1. Fe₂NiPt(100) slab (space group I4̄m2), film thickness 3.7 Å: vdW-DF2 (remark: doubtful: it includes the strain energy of another functional's geometry) specific surface energy 1.9 J m⁻²
2. Al₂CoRu₂(101) slab (space group I4/mmm), film thickness 9.0 Å: r2SCAN meta-GGA specific surface energy 2.7 J m⁻²
3. Co₂Fe₇(101̄0) slab (space group P3̄m1), film thickness 6.9 Å: PET-OMat-S (machine-learned potential) specific surface energy 2.7 J m⁻²
4. BaHfSe3 (space group Cmcm), (001) surface, 5.2 Å film: BEEF-vdW (remark: doubtful: it includes the strain energy of another functional's geometry) specific surface energy 0.3 J m⁻²
5. BeNaP(100) slab (space group P4/nmm), film thickness 7.5 Å: PET-OMat-S (machine-learned potential) specific surface energy 0.5 J m⁻²
6. AsBaFHg(100) slab (space group P4/nmm), film thickness 4.4 Å: DFT (PBEsol) specific surface energy 0.5 J m⁻²
7. Ag₃InSn₂(010) slab (space group Cmcm), film thickness 4.3 Å: HSE06 hybrid DFT (remark: doubtful: it includes the strain energy of another functional's geometry) specific surface energy 0.6 J m⁻²
8. O₄TaTb(010) slab (space group C2/c), film thickness 5.5 Å: DFT (PBEsol) specific surface energy 1.4 J m⁻²
9. Sc4TiO4Se4 (space group C2/m), (100) surface, 13.1 Å film: HSE12s (remark: doubtful: it includes the strain energy of another functional's geometry) specific surface energy 0.9 J m⁻²
10. Hf5Zn (space group P4/mmm), (110) surface, 8.9 Å film: HSE03 (remark: doubtful: it includes the strain energy of another functional's geometry) specific surface energy 1.8 J m⁻²
11. Ti3Nb2C2N3 (space group I4/mmm), (001) surface, 10.8 Å film: PET-OMAD-S (machine-learned potential) specific surface energy 2.2 J m⁻²
12. Ca₄S₃(112̄0) slab (space group R3̄m), film thickness 9.9 Å: DFT-LDA specific surface energy 1.1 J m⁻²
13. anticotunnite Mg₂Si(001) slab, film thickness 12.0 Å: HSE06 hybrid DFT (remark: doubtful: it includes the strain energy of another functional's geometry) specific surface energy 0.8 J m⁻²
14. AgAl₂Cu₄Ni(112̄0) slab (space group R3m), film thickness 8.3 Å: HSE06 hybrid DFT (remark: doubtful: it includes the strain energy of another functional's geometry) specific surface energy 1.3 J m⁻²
15. AlIr₃V₂(110) slab (space group P4/mmm), film thickness 3.9 Å: HSEsol+SOC (remark: doubtful: it includes the strain energy of another functional's geometry) specific surface energy 3.1 J m⁻²
16. TiTaAl2C4 (space group C2/m), (010) surface, 4.6 Å film: DFT (PBEsol) specific surface energy 3.1 J m⁻²
17. Cu₂SSe₂Si(100) slab (space group Cmc2₁), film thickness 11.4 Å: MS-PBEl (remark: doubtful: it includes the strain energy of another functional's geometry) specific surface energy 0.0 J m⁻²
18. CuPt₂Ti(110) slab (space group P4/mmm), film thickness 9.1 Å: DFT (PBEsol) specific surface energy 1.6 J m⁻²
19. AlGe₂La(001) slab (space group Cmcm), film thickness 4.7 Å: DFT (PBEsol) specific surface energy 0.7 J m⁻²
20. Au₄InMgSc₂(112̄0) slab (space group R3̄m), film thickness 9.4 Å: AM05 (remark: doubtful: it includes the strain energy of another functional's geometry) specific surface energy 1.3 J m⁻²
21. ClF₂NaSn(110) slab (space group P2₁/m), film thickness 10.0 Å: DFT (PBEsol) specific surface energy 0.3 J m⁻²
22. Ni₂Sn₃(0001) slab (space group P6₃/mmc), film thickness 18.5 Å: DFT-LDA (remark: doubtful: it includes the strain energy of another functional's geometry) specific surface energy 1.0 J m⁻²
23. CuGeHf₂(010) slab (space group P2₁/m), film thickness 7.5 Å: MACE-MPA-0 (machine-learned potential) specific surface energy 1.8 J m⁻²
24. Bi₃Sr₂(001) slab (space group Pnna), film thickness 9.9 Å: HSE06 hybrid DFT (remark: doubtful: it includes the strain energy of another functional's geometry) specific surface energy 0.6 J m⁻²